formula & symmetry & system & functional & remark & result \\
\hline
monoclinic Tl$_2$SnCd$_2$Te$_4$ & C2/m & - & HISS+SOC & - & calculated direct gap E$_g$,dir 1.466 eV; hole eff. mass (directional harmonic avg.) 0.296 mₑ \\
Mg3ZnO4 & Cmmm & at 2 GPa & HSE06 hybrid DFT & - & calculated band gap 5.38 eV \\
cubic MnCo & Pm$\bar{3}$m & - & WC & - & N(E) within ~0.2 eV of E$_F$ 0.887 states/eV per atom; average Fermi velocity 3.230 10⁵ m/s; electron spin polarization in an energy window around E$_F$ 82.19 %; maximum site-projected spin moment 2.739 μB \\
Rb3ClBr2 & P-3m1 & - & MACE-MPA-0 (machine-learned potential) & - & minimum optical phonon frequency ω$_{min}$ at the Γ point (imaginary modes negative) 43.05 cm⁻¹ \\
ZnNiCu & Imma & - & PET-OMat-S (machine-learned potential) & - & E$_f$ 0.01 eV/atom \\
monoclinic Zn$_3$CdSTe$_3$ & Cm & - & DFT (PBEsol) & - & speed of sound (longitudinal, polycrystalline) 3.853 km s⁻¹; polycrystalline transverse sound velocity 2.008 km s⁻¹; Θ$_D$ (elastic) 223.3 K \\
BeGeN2 & I-42d & - & DFT (PBEsol) & - & volume per atom 9.3 Å³ per atom \\
tetragonal LaNiZnGe$_2$ & I$\bar{4}$m2 & - & rSCAN & - & N(E) within ~0.2 eV of E$_F$ 0.284 states/eV per atom \\
tetragonal Ba$_2$MgS$_2$BrCl & I4mm & - & DFT (PBEsol) & - & average electronic part of the relative permittivity 4.302; directionally averaged long-wavelength refractive index 2.074; linear birefringence (e-ray index minus o-ray index) -0.049 \\
GaO & Imm2 & - & DFT (PBEsol) & - & calculated band gap 1.45 eV \\
orthorhombic nickel germanide & Pmmn & - & BEEF-vdW & without LO-TO splitting & highest Γ-point phonon frequency 231 cm⁻¹ \\
trigonal Ca$_2$SrO$_3$ & P$\bar{3}$m1 & - & rSCAN & - & calculated band gap 3.98 eV \\